Computed values

formula; case; functional; remark; intrinsic coercive field from max. dE/dP along the path, forward switching [MV/cm]; intrinsic coercive field from the maximum slope of the switching path, backward [MV/cm]
polar orthorhombic ZrO2 whose cation sites are 3.12% Y and 3.12% Ga, with 1.56% of the O sites vacant to compensate; zero stress, single Zr30YGaO63 SQS, homogeneous polarization switching via the tetragonal phase; r2SCAN+rVV10; "this method missed its lab check; real films switch at far lower fields"; 6.8; 5.6
polar orthorhombic (Pca21) Hf0.5Zr0.5O2 with Dy on 6.25% of the cation sites and compensating vacancies on 1.56% of the O sites; stress-free, one quasi-random Hf15Zr15Dy2O63 cell, uniform polarization reversal with the polar and spacer layers swapping roles; r²SCAN; "the same calculation in r2SCAN+rVV10 missed its lab check; real films switch at far lower fields"; 10.7; 8.5
wurtzite AlN with Mg on 25% of the cation sites and Si on 25% of the cation sites; stress-free, one quasi-random Al24Mg12Si12N48 cell, uniform polarization reversal through the layered hexagonal structure; DFT-LDA; "the same calculation in r2SCAN+rVV10 missed its lab check; real films switch at far lower fields"; 31.2; 29.3
charge-compensated Mo-doped polar orthorhombic HfO2 (Pca2_1) with Mo on 12.5% and vacancies on 6.25% of the cation sites; zero stress, single Hf26Mo4O64 SQS, homogeneous polarization switching via the tetragonal phase; DFT-LDA; "the same calculation in r2SCAN+rVV10 missed its lab check; the tetragonal structure is distorted; real films switch at far lower fields"; 27.9; 22.0